{"formula": "MgHgS2", "sg": "P-4m2", "xc": "r²SCAN", "bulk modulus [GPa]": 59}